Simulation summary

- acetylacetone (enol) adsorbed on α-cristobalite SiO2(101) with 4.9 OCH3 per nm², coverage 0.61 × 10¹⁴ cm⁻², molecular state: r2SCAN+rVV10 (remark: distant slab atoms move, so it may depend on the cell's size) shortest nonbonded H···O distance between adsorbate H and surface O 2.38 Å